First-principles data

Within HSE06 hybrid DFT, tetragonal Hg2Pb3S4Se in I-4m2, no. 119 (with the lattice vectors of Cd3Hg2S4Se) is found to have a mean nearest-neighbour distance of 2.549 angstrom and an average nearest-neighbor distance at the 4-coordinate Pb site of 2.657 angstrom.
rhombohedral Ag2LiPCl6 in R3, no. 146 ((0001) biaxial strain, ε_∥ = -3%, ε_⊥ = 0) was studied in HSE06+D3, where its mean nearest-neighbour distance equals 2.177 angstrom, its shortest Cl–neighbor distance in the first coordination shell equals 2.019 angstrom and its maximum distance from Cl to its first-shell neighbors equals 2.545 angstrom.
Within HSE06 hybrid DFT, monoclinic Ga4InP5 in Cm, no. 8 (with the lattice vectors of InGa4As5) is found to have a mean nearest-neighbour distance of 2.468 angstrom and an average nearest-neighbor distance at the 4-coordinate P site of 2.497 angstrom.
hexagonal Co6TiGe6 in P6/mmm, no. 191 (uniaxial ε_[11-20] = -3%, ε_⊥ = 0) was studied in r2SCAN meta-GGA, where its mean nearest-neighbour distance equals 2.400 angstrom, its shortest Ti–neighbor distance in the first coordination shell equals 2.535 angstrom and its maximum distance from Ti to its first-shell neighbors equals 3.118 angstrom.
Within r2SCAN meta-GGA, hexagonal Al3Zr2Hf2 in P6/mmm, no. 191 ((0001) biaxial strain, ε_∥ = +2%, ε_⊥ = 0) is found to have a mean nearest-neighbour distance of 2.822 angstrom, a shortest Al–neighbor distance in the first coordination shell of 2.743 angstrom and a maximum distance from Al to its first-shell neighbors of 3.138 angstrom.
tetragonal Bi2InAu2Ag in P-4m2, no. 115 (with the lattice vectors of AgAu2InSb2) was studied in DFT (PBEsol), where its mean nearest-neighbour distance equals 2.828 angstrom and its average nearest-neighbor distance at the 4-coordinate Bi site equals 2.829 angstrom.
hexagonal Al3Zn2NiY3 in P-62m, no. 189 (uniaxial ε_[0001] = +2%, ε_⊥ = 0) was studied in r2SCAN meta-GGA, where its mean nearest-neighbour distance equals 2.732 angstrom, its shortest Zn–neighbor distance in the first coordination shell equals 2.776 angstrom and its maximum distance from Zn to its first-shell neighbors equals 2.999 angstrom.
Hf2STe3 in C2/m (+3% biaxial strain in the (100) plane, other dimensions held) was studied in r²SCAN+D3(BJ), where its mean nearest-neighbour distance equals 2.714 angstrom and its shortest Hf–neighbor distance in the first coordination shell equals 2.537 angstrom.
Within r2SCAN meta-GGA, monoclinic VTi5C6 in C2/m, no. 12 (with the lattice vectors of Hf5VC6) is found to have a mean nearest-neighbour distance of 2.259 angstrom and an average nearest-neighbor distance at the 6-coordinate Ti site of 2.288 angstrom.
L12 Ni3Pt ([110]–[001] shear strain: +3.6%) was studied in r2SCAN meta-GGA, where its mean nearest-neighbour distance equals 2.530 angstrom, its shortest Pt–neighbor distance in the first coordination shell equals 2.530 angstrom and its maximum distance from Pt to its first-shell neighbors equals 2.595 angstrom.
Fe2AgGa3 in P4/mmm (on the lattice of Fe2AgAl3) was studied in DFT (PBEsol), where its mean nearest-neighbour distance equals 2.507 angstrom and its mean radius of the first coordination shell around the gallium site equals 2.561 angstrom.
Within DFT (PBEsol), tetragonal Co5Y2As2 in P4/mmm, no. 123 (with the lattice vectors of Y2Co5P2) is found to have a mean nearest-neighbour distance of 2.380 angstrom and an average nearest-neighbor distance at the 4-coordinate As site of 2.194 angstrom.
Within r2SCAN meta-GGA, Pt2Ni3Al5 in C2/m (+3% biaxial strain in the (001) plane, other dimensions held) is found to have a mean nearest-neighbour distance of 2.521 angstrom, a shortest Ni–neighbor distance in the first coordination shell of 2.479 angstrom and a maximum distance from Ni to its first-shell neighbors of 3.069 angstrom.
Within DFT (PBEsol), monoclinic AuCuBa2As2 in C2/m, no. 12 ([010]–[100] shear strain: +0.75%) is found to have a mean nearest-neighbour distance of 2.786 angstrom, a shortest As–neighbor distance in the first coordination shell of 2.442 angstrom and a maximum distance from As to its first-shell neighbors of 2.623 angstrom.
Within r2SCAN meta-GGA, hexagonal PbTi4C2Se in P-6m2, no. 187 (with the lattice vectors of Zr4PbC2Se) is found to have a mean nearest-neighbour distance of 2.456 angstrom and an average nearest-neighbor distance at the 3-coordinate Ti site of 2.252 angstrom.
monoclinic TiCsSe2 in C2/c, no. 15 ((100) biaxial strain, ε_∥ = -3%, ε_⊥ = 0) was studied in HSE06 hybrid DFT, where its mean nearest-neighbour distance equals 2.762 angstrom, its shortest Cs–neighbor distance in the first coordination shell equals 3.724 angstrom and its maximum distance from Cs to its first-shell neighbors equals 3.914 angstrom.